{"compound": "Au₂BaP₂Sr", "space_group": "P3̄m1", "method": "PBEsol+D3(BJ)", "volume [Å³/atom]": 22.8}
{"compound": "AsGe₂Hg₂P₃", "space_group": "C2", "method": "DFT-PBEsol", "bulk modulus [GPa]": 71}
{"compound": "MgO₆S₂", "space_group": "R3", "method": "r²SCAN+D3(BJ)", "remark": "doubtful", "hole mass (harmonic mean over directions) [m_e]": 2.861}
{"compound": "In₂S₃Sb₂Se₃", "space_group": "R3m", "method": "rVV10", "formation energy [eV/atom]": -0.41}
{"compound": "NiAs-type STi", "method": "DFT-PBEsol", "remark": "doubtful: two programs disagree under PBEsol", "resistivity from phonons at 300 K (in the basal plane) [μΩ cm]": 36.97}
{"compound": "F₆PbSr", "space_group": "R3̄", "method": "DFT-HSE06", "theoretical band gap [eV]": 6.06}
{"compound": "CSe₂TaTi", "space_group": "P3m1", "method": "DFT (LDA)", "volume [Å³/atom]": 16.0}
{"compound": "GaMgRu", "space_group": "I4mm", "method": "DFT-PBEsol", "elastic Debye temperature [K]": 392.9}